According to r2SCAN, a neutral Mo vacancy in Ti2NbMoN4 [P-3m1] (32-atom cell, from the pure elements) has a formation energy E_f of 2.50 eV.